## C40 tantalum disilicide (space group P6422, hexagonal)
DFT (r2SCAN) results
crystallographic density Dx: 9.108 g/cc
mean nearest-neighbour distance: 2.567 Å
cell parameter a: 4.779 Å
unit-cell parameter c: 6.556 Å
avg. NN distance at the Ta site (10 neighbors): 2.697 Å
lab value: density = 9.08 g/cm³, a = 4.773, c = 6.552 Å (CrSi2 type)